{"compound": "C interstitial near the SiO2/4H-SiC(11-20) interface", "system": "in amorphous SiO2, 4.7 Å from interface 1, coordinated by 2 O and 1 Si in charge state +2 and by 1 O and 2 Si in charge state -2", "method": "HSE06", "remark": "one site in one model; a metastable level; includes a wider rearrangement of the stack; the defect moves or rebonds away from this site; not converged with the cell's size; this method missed its lab check; includes rebonding", "fixed-geometry +1 → +2 level above the valence-band edge of 4H-SiC [eV]": 0.21, "lattice relaxation energy following the vertical +1 → +2 transition [eV]": 2.17, "mass-weighted distortion ΔQ (+2/+1) [amu^½ Å]": 21.7}